Computed values

Task: estimate the r²SCAN+rVV10 result for a surface Ir atom (bonded to 9 Ir, and to Si of the adsorbate; 0.1 Å above the adsorbate-free surface's top heavy atom; one of 2 alike) beside reacted SiH2 (split into SiH (on Ir) and H (on Ir)) on bare Ir(111) (coverage 0.98 per nm²) (remark: other products may be lower).
Answer: shortest bond length Ir-Ir 2.65 Å, longest bond length Ir-Ir 2.86 Å and bond length Ir-Si (to the adsorbate) 2.30 Å